Computed values

r²SCAN+rVV10 predicts that one H2O molecule in porous OSG low-k dielectric (SiCOH) with Si:CH3 = 3:2 (represented by Si27C18O45H54) (guest at the saddle point, in the migration bottleneck of one glass model, centred 2.07 Å from the nearest atom before gas insertion, tightest contact H to O 1.98 Å) (remark: the glass is a bond-switching model) has a harmonic wavenumber of the guest with the glass held still (highest mode) of 3800 cm-1, a harmonic wavenumber of the guest with the glass held still (2nd highest mode) of 3700 cm-1, a harmonic wavenumber of the guest with the glass held still (3rd highest mode) of 1610 cm-1, a harmonic wavenumber of the guest with the glass held still (4th highest mode) of 500 cm-1, a harmonic wavenumber of the guest with the glass held still (5th highest mode) of 440 cm-1 and a harmonic wavenumber of the guest with the glass held still (6th highest mode) of 350 cm-1. binary-encounter-Bethe (BEB) theory on Hartree-Fock orbitals with an ωB97M-V threshold predicts that gaseous GaH2(NHtBu) (name: (tert-butylamido)dihydridogallium) (remark: not checked against measurements) has a total electron-impact ionization cross section at 10 eV of 0.214 Å², a total electron-impact ionization cross section at 12 eV of 0.599 Å², a total electron-impact ionization cross section at 15 eV of 2.01 Å², a total electron-impact ionization cross section at 20 eV of 5.63 Å², a total electron-impact ionization cross section at 30 eV of 11.0 Å² and a total electron-impact ionization cross section at 50 eV of 15.4 Å². PBE0-D3(BJ)/SMD//B3LYP-D4 predicts that In–N bond cleavage in InCl2(H2O)-NH2 (a cluster model of InN) by HF in aqueous solution (3 extra explicit H2O, [etchant] = 1 M, incoming ligand coordinates to the metal first) (remark: this method missed its lab check; includes the metal's uptake of water; the metal may hold too few waters) has a Gibbs energy of the reactant complex relative to the separated reactants (25 °C) of -23.5 kJ/mol, a Gibbs energy of the first transition state relative to the separated reactants (In-F forms, 25 °C) of 7.3 kJ/mol, a Gibbs energy of the intermediate relative to the separated reactants (with the bond whole and a new group other than water on the metal, 25 °C) of -26.5 kJ/mol, a Gibbs energy of the second transition state relative to the separated reactants (In-N breaks, 25 °C) of 30.7 kJ/mol and a Gibbs energy of the product complex relative to the separated reactants (25 °C) of -4.6 kJ/mol. PBEsol on rescaled r²SCAN geometries gives a free-standing (100) slab, 0.71 nm thick, of CoSi2 (Fm-3m, #225) (ordered array of 7.1 fluorine adatoms per nm² on the upper face of 5 atomic layers ending in silicon on both sides) (remark: this method missed its lab check on elements' work functions) a work function (mean of the top and bottom faces) of 5.40 eV. detailed balance with unit sticking on rev-vdW-DF2 predicts that Al(Me-amd)Cl2 adsorbed on Al-terminated RuAl(100) (Me-amd: N,N'-dimethylacetamidinate) (remark: this method missed its lab check on binding energies) has a log10 of the desorption rate constant in s⁻¹ (200 °C) of -4.1, a log10 of the desorption rate constant in s⁻¹ (300 °C) of 0.1 and a log10 of the desorption rate constant in s⁻¹ (400 °C) of 3.1. optB88-vdW//rev-vdW-DF2 gives CH3C(CH2)CHC(CH2)CH2* + O* -> CH3C(CH)CHC(CH2)CH2* + OH* on Ru (10-15) (remark: not checked against measurements) a reaction energy (each species adsorbed separately) of 0.46 eV. PBEsol on r²SCAN geometries gives Al migration by the vacancy mechanism in Os (P63/mmc) (on Os's site, paired with a vacancy of Os) (remark: not checked against measurements) a migration barrier (within the (001) plane) of 3.10 eV, a upper bound on the migration barrier (in all three dimensions) of 3.17 eV, a top of the highest hop in which the guest moves (above the lowest guest-vacancy pair) of 0.89 eV and a solute-vacancy binding energy (positive if they attract) of 0.40 eV. RPBE ΔSCF on r²SCAN+rVV10 geometries predicts that a C atom (bonded to 3 H and Zr) of gaseous methoxo(methyl)bis(methylcyclopentadienyl)zirconium (Zr(MeCp)2Me(OMe)) (free molecule) (remark: its lab check passed, but lacked some of these elements) has a core-level C 1s binding energy (from the vacuum level, calibrated to one measured line) of 288.11 eV and a core-level C 1s binding-energy shift (relative to C bonded to 4 H in gaseous CH4) of -2.73 eV. rev-vdW-DF2 on r²SCAN+rVV10 geometries predicts that one Br atom on free-standing graphene with a six-atom hole (one ring) whose 6 rim atoms are replaced by N (where it lands) has a net spin moment of 1 μB. r²SCAN + T-matrix and Boltzmann transport predicts that P on In's site in zinc-blende InAs (F-43m) (charge +2, no free-carrier scattering, 1e20 defects/cm³) (remark: this method missed its lab check on dopants that give free carriers; the host's gap nearly or wholly closes in this functional) has a mean phonon-defect scattering rate from the mass change alone (0.5 THz) of 0.032 ns⁻¹, a mean phonon-defect scattering rate from the mass change alone (1 THz) of 0.69 ns⁻¹, a mean phonon-defect scattering rate from the mass change alone (1.5 THz) of 7.3 ns⁻¹ and a mean phonon-defect scattering rate from the mass change alone (2 THz) of 36 ns⁻¹. r2SCAN meta-GGA predicts that an In atom (neighbours O at 2.12, 2.14, 2.16, 2.19, 2.27 and 2.34 Å; nearest metal Zn at 2.89 Å; 4.63 Å from the defect) at an O vacancy holding one H (charge 0; as H on metal; the missing O was bonded to 1 In, 1 Ga and 1 Zn; nearest metals Zn at 1.7 Å, In at 2.1 Å, Ga at 2.5 Å, Zn at 3.2 Å and Zn at 3.5 Å) in amorphous InGaZnO4 (cooled at 270 K/ps) (remark: a learned potential made the glass; this form is never the stable one in HSE06) has a net s spin on the atom (in its PAW sphere) of 0.002 electrons, a net p spin on the atom (in its PAW sphere) of 0.000 electrons and a net d spin on the atom (in its PAW sphere) of 0.000 electrons. DLPNO-CCSD(T)/CBS//B3LYP-D4 plus ωB97M-V/SMD solvation gives the aqueous oxidation of the Si-H bond of Si(SiH3)(PH2)(OH)-H (a cluster model of silicon with phosphorus) by HO2⁻ (stepwise oxidation mechanism, 3 additional explicit waters, etchant concentration 1 mol/L) (remark: this method missed its lab check) a Gibbs energy barrier at 25 °C (largest rise from the reactants or any minimum reached first) of 46.1 kJ/mol and a log10 of the Eyring rate per bond in s⁻¹ (25 °C, 1 mol/L of etchant) of 4.7. r²SCAN ΔSCF on r²SCAN+rVV10 geometries gives an O atom (in HO2; bonded to H and O) of reacted O3 (split into OH (with H from the slab, on Si) and HO2 (with H from the slab, on Si)) on H-terminated 4H-SiC(0001) (one H per surface Si) (adsorbed at an areal density of 1.02/nm²) (remark: not checked against measurements; other products may be lower; less sure, as electrons probably drifted into a level that the hole pulls down) a core-level O 1s binding-energy shift (relative to O bonded to O in gaseous O3) of -3.10 eV and a final-state (screening) part of the O 1s shift (relative to O bonded to O in gaseous O3) of -2.34 eV. transition-state theory on ωB97M-V//PBE0-D3(BJ) gives the gas-phase reaction GaH2(vinyl) → GaH + C2H4 (remark: not checked against measurements) a log10 of the high-pressure rate constant in s⁻¹ (200 °C) of -15.4, a log10 of the high-pressure rate constant in s⁻¹ (300 °C) of -10.4 and a log10 of the high-pressure rate constant in s⁻¹ (400 °C) of -6.8. B2GP-PLYP-D3(BJ)//ωB97X-D3(BJ) gives gaseous Fe(CO)4(CNMe) (name: tetracarbonyl(methyl isocyanide)iron) (remark: not checked against measurements; the double hybrid and the other functionals disagree) a vertical ionization energy of 9.00 eV and an adiabatic ionization energy of 8.55 eV. r²SCAN on r²SCAN+rVV10 geometries predicts that reacted SnBr4 (split into Br2Sn (on Cu) and 2 × Br (on Cu)) on uncovered (111) face of copper (adsorbed at an areal density of 1.14/nm²) (remark: other products may be lower) has a work function with the adsorbate of 4.70 eV.